Computed values

| crystal | space group | case | functional | remark | result |
|---|---|---|---|---|---|
| AlHf | Cmcm, orthorhombic | C_i-V_Hf pair | GGA-PBEsol | not checked against measurements; a lower pair with a displaced host atom isn't counted; only metastable, as the same atoms are lower as a pair | defect formation energy relative to the lowest-energy C site at the Hf-rich limit where a native defect becomes spontaneous 3.87 eV; defect formation energy relative to the lowest-energy C site at the Al-rich limit where a native defect becomes spontaneous 2.71 eV; formation energy relative to the most stable C site, at the midpoint of the chemical potential range 3.29 eV |
| Ru2Si | Pnma, orthorhombic | C_i-V_Ru pair, vacancy on the 4c Ru site whose nearest neighbor is Si at 2.45 Å | r²SCAN | not checked against measurements | defect formation energy relative to the lowest-energy C site at the Ru-rich limit where a native defect becomes spontaneous 1.36 eV; defect formation energy relative to the lowest-energy C site at the Si-rich limit where a native defect becomes spontaneous 0.67 eV; formation energy relative to the most stable C site, at the midpoint of the chemical potential range 1.01 eV |